Simulation summary

HfNiSi2 [Pmn21] by HSE12s => density of states within about 0.2 eV of the Fermi energy 0.209 states/eV per atom